crystal; symmetry; case; theory; remark; result
Ni13Pt11; P-3m1; (0001) surface; RPBE; on the Ni3Pt side of (0001), O next to Ni, H to Pt; "dissociative adsorption barrier of gas-phase H2O (RPBE) 0.54 eV; RPBE energy barrier for H2O dissociation from the molecularly adsorbed state 0.70 eV; RPBE transition-state energy for H2O dissociation 0.54 eV; dissociative chemisorption energy of H2O with fragments on neighbouring sites at the RPBE level 0.03 eV"
monoclinic ordered CoGe0.3Si0.7; P2_1, No. 4; (001) facet; RPBE; on (001), O next to Ge, H to Co; "dissociative adsorption barrier of gas-phase H2O (RPBE) 1.15 eV; RPBE transition-state energy for H2O dissociation 1.15 eV; dissociative chemisorption energy of H2O with fragments on neighbouring sites at the RPBE level 0.23 eV"
orthorhombic Y2RhGe6 (yttrium rhodium germanide); Cmce, No. 64; (001) facet; RPBE; on (001), next to Ge; "dissociative adsorption barrier of gas-phase H2O (RPBE) 0.60 eV; RPBE transition-state energy for H2O dissociation 0.60 eV; dissociative chemisorption energy of H2O with fragments on neighbouring sites at the RPBE level -0.13 eV"
monoclinic intermetallic TaNi2Cu; C2/m, No. 12; (001) facet; RPBE; on (001), nearest to Cu; "dissociative adsorption barrier of gas-phase H2O (RPBE) 1.13 eV; RPBE transition-state energy for H2O dissociation 1.13 eV; dissociative chemisorption energy of H2O with fragments on neighbouring sites at the RPBE level 0.52 eV"